Calculated properties

When the Sn-vacancy pair (Sn(Ga)–Va(As)) in cubic gallium(III) arsenide (charge +1, spin 1/2, about Cs symmetry, nucleus: As with 3 Ga at 2.44 to 2.46 Å and 1 Sn at 2.73 Å, 5.99 Å from the atom with the most spin) is calculated with PBEsol on HSE06 geometries (remark: this charge is never the stable one), the CQ(⁷⁵As) is 28.1 MHz and the Voronoi spin population of the atom is 0.072 electrons.